the reaction NH3* → NH2* + H* on Ir(111) precovered with 1.9 hfac per nm², 1.61 nm² cell, hfac: hexafluoroacetylacetonate by RPBE//rev-vdW-DF2 → barrier height from the adsorbed reactant to the transition state 1.63 eV
*PF2 → *PF + *F over Rh(100) by RPBE//rev-vdW-DF2 → barrier height from the adsorbed reactant to the transition state 0.46 eV
CH3N(CH)CHCH* dissociation into CH3NCH* and C2H2* on the Co/Si-terminated CoSi2(110) surface by r2SCAN+rVV10//rev-vdW-DF2 (remark: the same calculation in rev-vdW-DF2 missed its lab check) → barrier height from the adsorbed reactant to the transition state 0.87 eV
*HCHO → *HCO + *H on Ru(0001) predosed with oxygen to 11.8 atoms nm⁻², 1.02 nm² cell by r2SCAN+rVV10//rev-vdW-DF2 (remark: the same calculation in rev-vdW-DF2 missed its lab check on clean surfaces' barriers; the barrier may be too high, as the path starts above the reactants' lowest state) → barrier height from the adsorbed reactant to the transition state 0.64 eV, reverse activation barrier from the separately adsorbed products 0.72 eV, transition-state destabilisation relative to the clean surface, both energies referenced to the gas (positive = less stable) 1.36 eV
*CH3CH(CH3)OH → *CH3CH(CH2)OH + *H on Mo(110) predosed with oxygen to 10.7 atoms nm⁻², 1.12 nm² cell by RPBE//rev-vdW-DF2 (remark: the layer has a lower arrangement that the search missed; the barrier may be too high, as the path starts above the reactants' lowest state) → barrier height from the adsorbed reactant to the transition state 1.88 eV, transition-state destabilisation relative to the clean surface, both energies referenced to the gas (positive = less stable) 0.77 eV
the reaction CH3CH* → CH2CH* + H* on Hf/N-terminated HfN(100) by rev-vdW-DF2 (remark: this method missed its lab check) → barrier height from the adsorbed reactant to the transition state 0.56 eV